Simulation summary

At the r2SCAN+rVV10 level, a surface As atom (bonded to 3 Ga; level with the surface's top heavy atom; one of 6 alike) of clean GaAs(110) slab shows a shortest bond length As-Ga of 2.42 Å and a longest bond length As-Ga of 2.47 Å.